Computed values

crystal	space group	system	functional	remark	result	observed
LaCuZnP2 (0001)	P3m1	-	r2SCAN	may be polar	surface energy γ 0.76 J m-2	-
ordered CuGa0.5Al0.5Se2	I-42m	temperature: 300	r2SCAN	-	κph ∥ c (300 K, BTE, r2SCAN) 6.23 W/m-K	-
Cu2BeSiTe4	I-4	-	r²SCANh	-	calculated min. direct gap 1.72 eV; bandgap calculated with spin–orbit coupling (SOC) 1.23 eV; mass per unit volume 5.60 g/cc; energy relative to competing phases -6 meV atom⁻¹	-
Sr7LaPt2	R-3m	-	r2SCAN	-	width of the photon-energy range with indefinite permittivity 0.00 eV; C*ab 20; CIELAB L* 77; red–green coordinate a* -4; b* 20; minimum plasma frequency over polarization directions 1.41 eV	-
Zn3GaO4	I-42m	-	r2SCAN	-	atomic volume 12.2 Å³ per atom	-
CeTa3S6	R32	-	HSE06	-	calculated min. direct gap 1.59 eV	-
TiB4	Immm	-	r2SCAN	-	modulus of elasticity in shear 197 GPa; modulus of elasticity 459 GPa	-
Ag2Hg3Ga2S2Cl6 (10-1)	P-1	-	r2SCAN	-	IP 6.40 eV	-
Sr2CdSb2 (010)	Cmc21	-	r²SCAN+rVV10	-	surface energy γ 0.73 J m-2	-
BaCuPH	P4/nmm	-	r²SCAN+rVV10	-	polarization contrast in reflectance at 1064 nm 60 points	-
CsCl-type LiAg	-	-	r2SCAN	-	mass per unit volume 6.14 g/cc; energy relative to competing phases 11 meV atom⁻¹; cohesive energy 2.38 eV atom⁻¹; electronic density of states at the Fermi level N(EF) 0.28 per eV per atom	density 5.99 g/cm³ (CsCl type)
PON	I212121	-	HSE06	-	atomic volume 12.7 Å³ per atom	-
ordered Ag3Sn1.5Ge2Si1.5P6 (21-31)	R3	-	r²SCAN+rVV10	-	surface energy γ 1.05 J m-2	-
Bi2Ge2O7	P21/c	-	r2SCAN	-	mass per unit volume 6.71 g/cc; energy relative to competing phases 52 meV atom⁻¹; cohesive energy 4.51 eV atom⁻¹	-
CuAlGe2P4	I-4	-	r²SCAN+rVV10	-	atomic volume 19.3 Å³ per atom	-
MgAuGa	P-62m	-	r²SCAN+rVV10	-	mass per unit volume 9.24 g/cc; energy relative to competing phases -35 meV atom⁻¹; cohesive energy 3.32 eV atom⁻¹; electronic density of states at the Fermi level N(EF) 0.26 per eV per atom	-